Computed values

Compound & Symmetry & Case & Method & Result \\
\hline
MgAu & Pm-3m & on the lattice of MgPd & r²SCAN & mean density of states in a window of roughly ±0.2 eV centred on EF 0.236 states/eV per atom; Fermi-surface average of vF 13.84 10⁵ m/s; isotropically averaged Drude plasma energy 9.344 eV; ⟨ρλ⟩ (orientational average) 8.387 10⁻¹⁶ Ω m² \\
WVN₂ & P6̄m2, #187 & - & rVV10 & cell volume per atom 9.8 Å3/atom \\
TiWCuAl & F-43m & - & PET-MAD-S 1.6 (machine-learned potential) & minimum optical phonon frequency ω_min at the Γ point (imaginary modes negative) 167.6 1/cm \\
NaNCO & R3m, #160 & - & SCAN & calculated minimum vertical band gap 5.126 eV \\